Computed values

GGA-PBEsol gives tetragonal CaGe2NiRu in No. 119 an elastic stiffness constant C33 of 167.9 GPa, an elastic stiffness constant C44 of 62.40 GPa, a ν_VRH of 0.266, a longitudinal wave velocity of the polycrystalline aggregate of 5.319 km/s, a transverse sound velocity vt of the polycrystalline aggregate of 3.005 km/s and a Debye temperature derived from elastic moduli of 388.5 K.
GGA-PBEsol gives La6GaSb2 in P-62m an elastic stiffness constant C33 of 73.14 GPa, an elastic stiffness constant C44 of 24.53 GPa, a ν_VRH of 0.328, a longitudinal wave velocity of the polycrystalline aggregate of 3.412 km/s, a transverse sound velocity vt of the polycrystalline aggregate of 1.725 km/s and a Debye temperature derived from elastic moduli of 184.3 K.
GGA-PBEsol gives Cu4As in I4/m an elastic stiffness constant C33 of 182.5 GPa, an elastic stiffness constant C44 of 51.59 GPa, a ν_VRH of 0.378, a longitudinal wave velocity of the polycrystalline aggregate of 4.678 km/s, a transverse sound velocity vt of the polycrystalline aggregate of 2.073 km/s and a Debye temperature derived from elastic moduli of 301.4 K.
GGA-PBEsol gives HfZrCN in P3m1 an elastic stiffness constant C33 of 471.7 GPa, an elastic stiffness constant C44 of 200.7 GPa and a ν_VRH of 0.209.